Simulation summary

Q: What does ωB97M-V/SMD//B3LYP-D4 give for the cleavage of the Si–Ge bond by HF in water for the SiH2(GeH3)-GeH3 cluster model of SiGe (1 further explicit water, etchant at 1 mol/L, associative path) (remark: this method missed its lab check; the change with temperature is unreliable; ωB97M-V's barriers for Ge and SiGe are far above those from measured etch rates)?
A: The largest free energy barrier at 80 °C measured from the reactants or any preceding minimum is 141.1 kJ mol⁻¹ and the log10 k (Eyring, per bond, k in s⁻¹, 80 °C, 1 M etchant) is -8.0.

Q: What does ωB97M-V/SMD//B3LYP-D4 give for the aqueous cleavage of the Si-O bond of Si(OH)3-OSiH3 (a cluster model of SiO2) by H3PO4 (2 further explicit waters, etchant at 1 mol/L, associative path) (remark: this method missed its lab check; the change with temperature is unreliable)?
A: The largest free energy barrier at 80 °C measured from the reactants or any preceding minimum is 76.0 kJ mol⁻¹, the log10 k (Eyring, per bond, k in s⁻¹, 80 °C, 1 M etchant) is 1.6, the largest free energy barrier at 160 °C measured from the reactants or any preceding minimum is 92.9 kJ mol⁻¹ and the log10 k (Eyring, per bond, k in s⁻¹, 160 °C, 1 M etchant) is 1.8.

Task: estimate the ωB97M-V/SMD//B3LYP-D4 result for the aqueous reaction of water with the Sc2O3 model cluster Sc(OH)2(H2O)-OSc(OH)2(H2O) that breaks the Sc–O bond (3 further explicit waters, in pure water, hydrolysis) (remark: this method missed its lab check; the change with temperature is unreliable; the metal has fewer neighbors than in many solids, so may react far more easily than its film; the metal may hold too few waters; ωB97M-V's barriers on metals are below measured ones; forms with a further bridge, which can be much lower, were left out).
Answer: largest free energy barrier at 80 °C measured from the reactants or any preceding minimum 40.0 kJ mol⁻¹, log10(k_Eyring/s⁻¹) per bond at 80 °C in pure water 7.0, largest free energy barrier at 160 °C measured from the reactants or any preceding minimum 42.3 kJ mol⁻¹ and log10(k_Eyring/s⁻¹) per bond at 160 °C in pure water 7.8

Task: estimate the ωB97M-V/SMD//B3LYP-D4 result for the reaction of F⁻ with the Si(SiH3)3–Br cluster model of halogen-etched Si that breaks the Si–Br bond in water (3 further explicit waters, etchant at 1 mol/L, associative path) (remark: this method missed its lab check; the change with temperature is unreliable; rough, as its top isn't a saddle).
Answer: largest free energy barrier at 80 °C measured from the reactants or any preceding minimum 45.9 kJ mol⁻¹ and log10 k (Eyring, per bond, k in s⁻¹, 80 °C, 1 M etchant) 6.1

Q: What does ωB97M-V/SMD//B3LYP-D4 give for the aqueous reaction of water with the AlN model cluster Al(OH)F(H2O)-NHAl(OH)2(H2O) that breaks the Al–N bond (3 further explicit waters, in pure water, hydrolysis) (remark: this method missed its lab check; the change with temperature is unreliable; the metal has fewer neighbors than in many solids, so may react far more easily than its film; the metal may hold too few waters; ωB97M-V's barriers on metals are below measured ones; forms with a further bridge, which can be much lower, were left out)?
A: The largest free energy barrier at 80 °C measured from the reactants or any preceding minimum is 54.1 kJ mol⁻¹, the log10(k_Eyring/s⁻¹) per bond at 80 °C in pure water is 4.9, the largest free energy barrier at 160 °C measured from the reactants or any preceding minimum is 63.7 kJ mol⁻¹ and the log10(k_Eyring/s⁻¹) per bond at 160 °C in pure water is 5.3.

Q: What does ωB97M-V/SMD//B3LYP-D4 give for the cleavage of the Si–O bond by HF in water for the SiF3-OSi(OH)3 cluster model of SiO2 (6 further explicit waters, etchant at 1 mol/L, associative path) (remark: this method missed its lab check; the change with temperature is unreliable)?
A: The largest free energy barrier at 80 °C measured from the reactants or any preceding minimum is 36.1 kJ mol⁻¹ and the log10 k (Eyring, per bond, k in s⁻¹, 80 °C, 1 M etchant) is 7.5.

Q: What does ωB97M-V/SMD//B3LYP-D4 give for the aqueous cleavage of the Si-O bond of Si(OH)2-O in the ring Si(OH)2O(SiH2O)3 (a cluster model of SiO2) by F⁻ with NH4⁺ (3 further explicit waters, etchant at 1 mol/L, its parts already together, associative path) (remark: this method missed its lab check; the change with temperature is unreliable)?
A: The largest free energy barrier at 80 °C measured from the reactants or any preceding minimum is 71.7 kJ mol⁻¹ and the base-10 logarithm of the per-bond Eyring rate in s⁻¹ at 80 °C and a pre-associated etchant concentration of 1 mol L⁻¹ is 2.3.

Task: estimate the ωB97M-V/SMD//B3LYP-D4 result for the cleavage of the Ge–O bond by HF in water for the Ge(SiH3)3-OH cluster model of SiGe (3 further explicit waters, etchant at 1 mol/L, direct path with no adduct) (remark: this method missed its lab check; the change with temperature is unreliable).
Answer: largest free energy barrier at 80 °C measured from the reactants or any preceding minimum 80.9 kJ mol⁻¹ and log10 k (Eyring, per bond, k in s⁻¹, 80 °C, 1 M etchant) 0.9